Simulation summary

Task: estimate the HSE06 hybrid DFT result for C<sub>6</sub>CoF<sub>26</sub>IrO<sub>6</sub>Sb<sub>4</sub> (P1, No. 1).
Answer: calculated band gap E<sub>g</sub> 4.10 eV

Task: estimate the r²SCAN+U result for a neutral V vacancy in α-NaVO3 (C2/c).
Answer: change in total cell magnetization due to one vacancy 1 μ_B

Q: What does HSE06+D3 give for Br<sub>6</sub>H<sub>8</sub>N<sub>2</sub>Te (Fm-3m, No. 225)?
A: The atomic volume is 17.4 Å³ per atom.

Q: What does r2SCAN meta-GGA give for Li<sub>2</sub>Sn<sub>2</sub>Se<sub>3</sub> (lithium tin selenide) (P-1, No. 2)?
A: The enthalpy of formation is -0.81 eV per atom.